Calculated properties

Crystal & Symmetry & Method & N(E) within ~0.2 eV of EF [states/eV per atom] & Average vF [10⁵ m/s] & Polycrystalline shear modulus in the Voigt-Reuss-Hill approximation [GPa] & VRH-averaged elastic modulus E [GPa] & Elastic tensor component C11 [GPa] & Elastic tensor component C12 [GPa] \\
\hline
TaRu2Pt & I-4m2 & HSE06 & 0.419 & 5.759 & 180.9 & 454.5 & 461.0 & 256.4 \\